Calculated properties

Crystal  System  Method  Remark  Reaction barrier measured from the adsorbed initial state [eV]  ΔE<sub>TS</sub> vs. isolated reactants [eV]  Reverse activation energy [eV]  Overall barrier height (largest energy of any state relative to any preceding state) [eV]
a-SiO<sub>2</sub> (4.1 F/nm²)  etch step (*O)2SiF2 + CH3F(g) → (*O)SiF3 + *OCH3 (CH3F breaking the Si-O back bond; once the site has reacted with 1 HF), at the Si that starts bonded to F at 1.56, F at 1.57, O at 1.60 and O at 1.60 Å, whose 1.60 Å bond breaks, 1.45 nm² cell  HSE06-D3(BJ)//r2SCAN+rVV10 with a ωB97M-V cluster correction  r2SCAN+rVV10 missed its lab check on barriers; one patch of a glass that a learned potential made; one site of one small amorphous model; the surface is metastable, as it has a lower form  2.52  2.23  2.65  2.52